Calculated properties

Task: estimate the LDA result for Sc3GaO6 (space group R3) (at 8 GPa).
Answer: calculated band gap 4.46 eV

As measured, unstrained MoN (hexagonal, ordered, P63mc) has a band gap of 0 eV (a metal, no gap).
Task: estimate the RPBE result for NiAs-type MoN (space group P63/mmc) (+2.25% biaxial strain in the (0001) plane, other dimensions held).
Answer: calculated band gap 0.00 eV